[PBEsol] Ti2Mo2Rh (space group I4/mmm), (110) surface, 8.8 Å film: mean density of states in a window of roughly ±0.2 eV centred on EF = 0.852 states/eV per atom
[r²SCAN] trigonal SrYAu₂Zn₂(112̄0) surface (space group P3̄m1), 9.1-Å-thick slab (remark: doubtful): mean density of states in a window of roughly ±0.2 eV centred on EF = 0.734 states/eV per atom
[r²SCAN+rVV10] Ag2RhBr6 (space group P-31m), sheet, 2 layers: mean density of states in a window of roughly ±0.2 eV centred on EF = 1.016 states/eV per atom
[r²SCAN] monoclinic NbCrTe₅(010) surface (space group P2₁/m), 9.3-Å-thick slab: mean density of states in a window of roughly ±0.2 eV centred on EF = 0.357 states/eV per atom, spin polarization near the Fermi level = 61.66 %, maximum spin magnetic moment on a single atom = 3.421 μ_B
[r²SCAN] TiNbWAl (space group F-43m): mean density of states in a window of roughly ±0.2 eV centred on EF = 0.298 states/eV per atom, mean Fermi speed = 2.069 10⁵ m/s
[PBEsol] monoclinic ordered Zr₀.₅Ti₀.₅MoC₂(010) surface (space group C2/m), 6.2-Å-thick slab: mean density of states in a window of roughly ±0.2 eV centred on EF = 0.549 states/eV per atom
[r²SCAN+SOC] monoclinic Pt₇Ag₅(001) surface (space group C2/m), 20.6-Å-thick slab: mean density of states in a window of roughly ±0.2 eV centred on EF = 0.604 states/eV per atom
[BLYP] tetragonal AuCu₃Al₂(001) surface (space group I4₁/amd), 17.2-Å-thick slab: mean density of states in a window of roughly ±0.2 eV centred on EF = 0.290 states/eV per atom
[PBEsol] orthorhombic WNi₂ (space group Immm): mean density of states in a window of roughly ±0.2 eV centred on EF = 0.600 states/eV per atom, mean Fermi speed = 4.153 10⁵ m/s, Hill-averaged shear modulus GH = 115.5 GPa, Young's modulus (Voigt–Reuss–Hill average) = 304.6 GPa, polycrystalline Poisson's ratio ν (Hill average) = 0.318, isotropic aggregate VP = 5.587 km s⁻¹
[r²SCAN] tetragonal LaRh₂SbAs (space group P4/nmm): mean density of states in a window of roughly ±0.2 eV centred on EF = 0.638 states/eV per atom
[SG4] Ti2PdN (space group P63/mmc): mean density of states in a window of roughly ±0.2 eV centred on EF = 0.805 states/eV per atom
[HSE12s+SOC] hexagonal ReO₃(101̄0) surface (space group P6/mmm), 15.4-Å-thick slab: mean density of states in a window of roughly ±0.2 eV centred on EF = 0.173 states/eV per atom
[rev-vdW-DF2] monoclinic Nb₂MoSe₆ (space group C2/m), 2D slab, 1-layer slab: mean density of states in a window of roughly ±0.2 eV centred on EF = 0.341 states/eV per atom
[rev-vdW-DF2] hexagonal Ta₄SnC₂As (space group P6̄m2): mean density of states in a window of roughly ±0.2 eV centred on EF = 0.383 states/eV per atom
[r²SCAN] tetragonal MgZrZn₂(110) surface (space group P4/mmm), 8.7-Å-thick slab: mean density of states in a window of roughly ±0.2 eV centred on EF = 0.609 states/eV per atom
[r²SCAN] rhombohedral YHfP₂(112̄0) surface (space group R3̄m), 7.6-Å-thick slab: mean density of states in a window of roughly ±0.2 eV centred on EF = 0.403 states/eV per atom
[PBEsol] Sr8Ag (space group I4/mmm): mean density of states in a window of roughly ±0.2 eV centred on EF = 1.019 states/eV per atom
[HISS] tetragonal FePt₂(001) surface (space group I4₁/amd), 5.7-Å-thick slab: mean density of states in a window of roughly ±0.2 eV centred on EF = 0.495 states/eV per atom, maximum spin magnetic moment on a single atom = 3.727 μ_B
[r²SCAN] monoclinic Sc₆N₅(110) surface (space group C2/m), 4.5-Å-thick slab: mean density of states in a window of roughly ±0.2 eV centred on EF = 0.683 states/eV per atom
[r²SCAN+SOC] monoclinic Mg₂IrZn₂(001) surface (space group C2/c), 13.2-Å-thick slab: mean density of states in a window of roughly ±0.2 eV centred on EF = 0.240 states/eV per atom
[PBEsol] Ta₅Nb₂, (101) thin film, thickness ≈ 10 Å, indexed as {710} in the underlying cubic cell: mean density of states in a window of roughly ±0.2 eV centred on EF = 1.068 states/eV per atom
[HSE06] Pd3Bi (space group Pmma), (100) surface, 11.7 Å film: mean density of states in a window of roughly ±0.2 eV centred on EF = 0.374 states/eV per atom
[PBEsol] tetragonal Fe₄PtPd₂Ni₃(110) surface (space group P4mm), 5.5-Å-thick slab: mean density of states in a window of roughly ±0.2 eV centred on EF = 1.032 states/eV per atom, spin polarization near the Fermi level = -53.83 %, maximum spin magnetic moment on a single atom = 3.085 μ_B
[r²SCAN+rVV10] CaLaCo4Ge4 (space group P4/mmm): mean density of states in a window of roughly ±0.2 eV centred on EF = 0.599 states/eV per atom
[HSE06] MgHfBi (space group P4/nmm), (100) surface, 8.7 Å film: mean density of states in a window of roughly ±0.2 eV centred on EF = 0.274 states/eV per atom
[r²SCAN+rVV10] tetragonal YMnFeGe₂(100) surface (space group I4̄m2), 7.8-Å-thick slab: mean density of states in a window of roughly ±0.2 eV centred on EF = 0.492 states/eV per atom, spin polarization near the Fermi level = 19.04 %, maximum spin magnetic moment on a single atom = 3.788 μ_B
[HISS] monoclinic PtTe₅(100) surface (space group P2/m), 10.2-Å-thick slab: mean density of states in a window of roughly ±0.2 eV centred on EF = 0.460 states/eV per atom
[HSE06] La3Rh2In3 (space group C2/m): mean density of states in a window of roughly ±0.2 eV centred on EF = 0.401 states/eV per atom
[PBEsol] Ca2ScO3, (001) film, about 10 Å thick ({110} on the underlying cubic axes), with Sr for the outermost Ca: mean density of states in a window of roughly ±0.2 eV centred on EF = 0.257 states/eV per atom
[r²SCAN] VSnO2 (space group R-3m), (11-20) surface, 9.1 Å film: mean density of states in a window of roughly ±0.2 eV centred on EF = 0.380 states/eV per atom, spin polarization near the Fermi level = 58.39 %, maximum spin magnetic moment on a single atom = 1.938 μ_B
[PBEsol] cubic Ti₂RuRh(110) surface (space group Fm3̄m), 4.3-Å-thick slab: mean density of states in a window of roughly ±0.2 eV centred on EF = 0.899 states/eV per atom
[PBEsol] NbRhNi2 (space group Pmmn), (001) surface, 9.2 Å film: mean density of states in a window of roughly ±0.2 eV centred on EF = 0.796 states/eV per atom